At the ωB97M-V/SMD//B3LYP-D4 level, the transition state in the aqueous oxidation of the Si-Ge bond of Si(OH)3-GeH3 (a cluster model of SiGe) by ClO⁻ (3 further explicit waters, etchant at 1 mol/L, one-step oxidation; at this point: Si-O forms, Ge-O forms, Si-Ge breaks and O-Cl breaks) shows a Si(central)–Ge(leaving) Wiberg index of 0.85, an IAO partial charge of the central Si of 1.56 e, a q_IAO(leaving Ge) of 0.10 e and a WBI of the forming Si–O bond of 0.23.